DFT results

We ran r2SCAN with HSE06's shift on a-Hf₁₅Zr₁₁.₇Si₆.₇O₆₆.₇ (remark: a learned potential made the glass) and found that its computed optical band gap (Tauc) is 5.41 eV and its n at 633 nm is 2.019.
When a-Zr₂₆.₁La₈.₇O₆₅.₂ is calculated with r2SCAN with HSE06's shift (remark: a learned potential made the glass), the computed optical band gap (Tauc) is 5.14 eV and the n at 633 nm is 2.143.
We ran r2SCAN with HSE06's shift on a-GePSeS (atomic ratio Ge:P:Se:S = 39:12:27:22) (remark: a learned potential made the glass; this method failed a lab check: Tauc gap, between like materials) and found that its computed optical band gap (Tauc) is 1.05 eV.
When a-Al₂₆.₉Si₆.₄Ba₄.₈Sr₂O₅₉.₉ is calculated with r2SCAN with HSE06's shift (remark: a learned potential made the glass), the computed optical band gap (Tauc) is 5.88 eV and the n at 633 nm is 1.646.
When amorphous Al57Zr43 oxynitride with 20% N is calculated with r2SCAN with HSE06's shift (remark: a learned potential made the glass), the computed optical band gap (Tauc) is 4.05 eV and the n at 633 nm is 2.061.
We ran r2SCAN with HSE06's shift on amorphous Si50Na31Ti19 oxide (remark: a learned potential made the glass) and found that its computed optical band gap (Tauc) is 4.66 eV and its n at 633 nm is 1.628.
When a-GeAsTeSe (atomic ratio Ge:As:Te:Se = 32:27:27:14) is calculated with r2SCAN with HSE06's shift (remark: a learned potential made the glass; this method failed a lab check: Tauc gap, between like materials), the computed optical band gap (Tauc) is 0.764 eV.
When a-Bi₄.₁Te₂₉.₉O₆₆ is calculated with r2SCAN with HSE06's shift (remark: a learned potential made the glass), the computed optical band gap (Tauc) is 3.50 eV and the n at 633 nm is 2.221.
We ran r2SCAN with HSE06's shift on a-La–Zr–Si–O–N (22.4 at.% La, 16.2 at.% Zr, 2.9 at.% Si, 32.2 at.% O and 26.3 at.% N) (remark: a learned potential made the glass) and found that its computed optical band gap (Tauc) is 3.11 eV and its n at 633 nm is 2.383.
We ran r2SCAN with HSE06's shift on a-Ta₁₇.₂La₁₂.₄Ti₂.₉O₆₇.₅ (remark: a learned potential made the glass) and found that its computed optical band gap (Tauc) is 4.73 eV and its n at 633 nm is 2.085.
We ran r2SCAN with HSE06's shift on amorphous As27Ge18Sb5Te50 (remark: a learned potential made the glass; this method failed a lab check: Tauc gap, between like materials) and found that its computed optical band gap (Tauc) is 0.662 eV.
We ran r2SCAN with HSE06's shift on a-Zr₁₇.₇Hf₁₅.₇O₆₆.₇ (remark: a learned potential made the glass) and found that its computed optical band gap (Tauc) is 5.20 eV and its n at 633 nm is 2.141.
When a-Ti₆.₄La₃.₄Te₂₄.₁O₆₆.₁ is calculated with r2SCAN with HSE06's shift (remark: a learned potential made the glass), the computed optical band gap (Tauc) is 3.53 eV and the n at 633 nm is 2.187.
We ran r2SCAN with HSE06's shift on a-Ge₅Te₃Se₂ (remark: a learned potential made the glass; this method failed a lab check: Tauc gap, between like materials) and found that its computed optical band gap (Tauc) is 0.446 eV.
When a-AsSbSe (atomic ratio As:Sb:Se = 39:26:35) is calculated with r2SCAN with HSE06's shift (remark: a learned potential made the glass; this method failed a lab check: Tauc gap, between like materials), the computed optical band gap (Tauc) is 0.916 eV.
When a-GeSbTe (atomic ratio Ge:Sb:Te = 31:34:35) is calculated with r2SCAN with HSE06's shift (remark: a learned potential made the glass; this method failed a lab check: Tauc gap, between like materials), the computed optical band gap (Tauc) is 0.397 eV.
When a-La₁₇.₁Nb₁₆.₄O₆₆.₆ is calculated with r2SCAN with HSE06's shift (remark: a learned potential made the glass), the computed optical band gap (Tauc) is 4.62 eV and the n at 633 nm is 2.106.
When a-GeSiTe (atomic ratio Ge:Si:Te = 33:33:34) is calculated with r2SCAN with HSE06's shift (remark: a learned potential made the glass; this method failed a lab check: Tauc gap, between like materials), the computed optical band gap (Tauc) is 0.743 eV.
When a-GeTeSe (atomic ratio Ge:Te:Se = 19:5:76) is calculated with r2SCAN with HSE06's shift (remark: a learned potential made the glass; this method failed a lab check: Tauc gap, between like materials), the computed optical band gap (Tauc) is 1.59 eV.
We ran r2SCAN with HSE06's shift on amorphous Zr50Nb35Ti15 oxide (remark: a learned potential made the glass) and found that its computed optical band gap (Tauc) is 4.27 eV and its n at 633 nm is 2.249.
When a-In₁₅.₄Sn₈.₁W₇Mg₄.₆O₆₄.₉ is calculated with r2SCAN with HSE06's shift (remark: a learned potential made the glass), the computed optical band gap (Tauc) is 3.49 eV and the n at 633 nm is 2.043.
When amorphous Ga10Si10Te58Se22 is calculated with r2SCAN with HSE06's shift (remark: a learned potential made the glass; this method failed a lab check: Tauc gap, between like materials), the computed optical band gap (Tauc) is 0.894 eV.
We ran r2SCAN with HSE06's shift on amorphous Si58B42 oxynitride with 16% N (remark: a learned potential made the glass) and found that its computed optical band gap (Tauc) is 5.57 eV and its n at 633 nm is 1.552.
We ran r2SCAN with HSE06's shift on amorphous La47Ti30Hf15Lu8 oxide (remark: a learned potential made the glass) and found that its computed optical band gap (Tauc) is 4.40 eV and its n at 633 nm is 2.128.
We ran r2SCAN with HSE06's shift on amorphous Si65B35 oxide (remark: a learned potential made the glass) and found that its computed optical band gap (Tauc) is 8.22 eV and its n at 633 nm is 1.453.
We ran r2SCAN with HSE06's shift on amorphous La88Hf12 oxynitride with 18% N (remark: a learned potential made the glass) and found that its computed optical band gap (Tauc) is 3.20 eV and its n at 633 nm is 2.224.
When a-Hf₂₁.₃Si₆.₅Y₄.₅La₂.₁O₆₅.₆ is calculated with r2SCAN with HSE06's shift (remark: a learned potential made the glass), the computed optical band gap (Tauc) is 5.60 eV and the n at 633 nm is 1.970.
When a-Hf–Sc–La–O–N (19 at.% Hf, 9.3 at.% Sc, 8.9 at.% La, 57.8 at.% O and 5 at.% N) is calculated with r2SCAN with HSE06's shift (remark: a learned potential made the glass), the computed optical band gap (Tauc) is 4.29 eV and the n at 633 nm is 2.135.
When a-Al–B–O–N (31.4 at.% Al, 10.5 at.% B, 48.8 at.% O and 9.3 at.% N) is calculated with r2SCAN with HSE06's shift (remark: a learned potential made the glass), the computed optical band gap (Tauc) is 5.52 eV and the n at 633 nm is 1.707.
We ran r2SCAN with HSE06's shift on a-Hf–Al–O–N (34.2 at.% Hf, 4.2 at.% Al, 35.1 at.% O and 26.5 at.% N) (remark: a learned potential made the glass) and found that its computed optical band gap (Tauc) is 3.38 eV and its n at 633 nm is 2.380.
When a-Y₁₅.₄Nb₉.₉Hf₈.₉O₆₅.₈ is calculated with r2SCAN with HSE06's shift (remark: a learned potential made the glass), the computed optical band gap (Tauc) is 4.48 eV and the n at 633 nm is 2.070.
When a-InGeTe (atomic ratio In:Ge:Te = 20:17:63) is calculated with r2SCAN with HSE06's shift (remark: a learned potential made the glass; this method failed a lab check: Tauc gap, between like materials), the computed optical band gap (Tauc) is 0.644 eV.